According to a collision-limit estimate on PBE0-D3(BJ) with Lindemann falloff, the gas-phase reaction SiF2(CH3)2 → SiF2CH3 + CH3 (remark: not checked against measurements) has a log10 of an upper bound on the rate constant in s⁻¹ (300 °C, in 100 Pa of N2) of -17.2.
At the a collision-limit estimate on r2SCAN-D4//PBE0-D3(BJ) with Lindemann falloff level, the gas-phase reaction Al(CH2CHCH2)Cl2 → AlCl2 + CH2CHCH2 (remark: not checked against measurements) shows a log10 of an upper bound on the rate constant in s⁻¹ (300 °C, in 100 Pa of N2) of -4.3.
According to a collision-limit estimate on ωB97M-V//PBE0-D3(BJ) with Lindemann falloff, the gas-phase reaction Al(C2H5)2(acac) → Al(C2H5)(acac) + C2H5 (acac: acetylacetonate) (remark: not checked against measurements) has a log10 of an upper bound on the rate constant in s⁻¹ (300 °C, in 100 Pa of N2) of -8.1.
At the a collision-limit estimate on ωB97M(2)//PBE0-D3(BJ) with Lindemann falloff level, the gas-phase reaction CH3CH2NHCH3 → CH3CH2NH + CH3 (remark: not checked against measurements) shows a log10 of an upper bound on the rate constant in s⁻¹ (300 °C, in 100 Pa of N2) of -12.8.